First-principles data

low-cristobalite SiO2 (101) facet terminated by single silanols at 4.9/nm², C atom (in C16H42N4Zr; bonded to 2 H, N and C; one of 8 alike) of reacted Zr(NEt2)4 (turned into C16H42N4Zr (with H2 from the slab, on O)), adsorbate coverage of 0.61 per nm²; HSE06 ΔSCF on r2SCAN+rVV10 geometries (remark: its lab check passed, but had no case like this; other products may be lower); C 1s binding energy (referenced to the vacuum level of the adsorbate-free surface, calibrated to one measured line) 291.80 eV